Relaxed structures from a DFT study of the gas-phase oxidative addition Pt(CH3)2(CO) + HBr → PtH(CH3)2Br(CO)

They can include metastable forms and fragments. Learned potentials proposed many of the starting structures.

A free molecule (1 Br, 3 C, 7 H, 1 O and 1 Pt atoms, singlet), relaxed in ωB97X-D3(BJ):
13
pbc="F F F"
Pt 0.039 0.466 0.477
Br 0.801 0.558 2.821
C 0.382 -0.142 -1.467
H 1.381 -0.599 -1.379
H 0.415 0.687 -2.186
H -0.334 -0.896 -1.813
C -0.813 -1.357 0.849
H -1.454 -1.275 1.74
H -1.402 -1.748 0.008
H 0.001 -2.063 1.08
C 0.858 2.301 0.205
O 1.292 3.335 0.09
H -1.165 0.733 -0.425

The reactants' complex (1 Br, 3 C, 7 H, 1 O and 1 Pt atoms, singlet), relaxed in ωB97X-D3(BJ):
13
pbc="F F F"
Pt 0.128 0.604 0.126
C 0.734 -0.421 -1.535
H -0.158 -0.791 -2.064
H 1.331 0.187 -2.229
H 1.334 -1.287 -1.215
C -0.794 -1.162 0.709
H -0.389 -1.497 1.683
H -0.673 -1.999 0.006
H -1.881 -0.998 0.833
C 1.015 2.179 -0.507
O 1.562 3.081 -0.936
Br -0.781 1.641 2.329
H -1.429 0.462 2.8
